{"formula": "a-InGaZnO₄ (cooling rate 270 K/ps)", "case": "Ga atom (bonded to 4 O; 3.88 Å from the defect) at interstitial H (charge -1; as a hydroxyl; nearest metals Zn at 2.4 Å, Zn at 2.4 Å, In at 2.5 Å, Ga at 2.6 Å and In at 2.6 Å)", "xc": "r2SCAN meta-GGA", "remark": "such values missed their lab check; a learned potential made the glass; metals trap two of the electrons, and in HSE06 such forms are almost never as stable as charge +1", "quadrupole coupling C_Q of ⁷¹Ga [MHz]": -22.6, "field-gradient asymmetry η": 0.39}